| compound | space group | functional | magnetization M [μ_B/atom] |
|---|---|---|---|
| monoclinic K₂Ti₄Mn₂O₁₃ | C2/m, #12 | DFT (r2SCAN) | 0.29 |
| EuHfSSe2 | Pnma | PBE+U | 1.40 |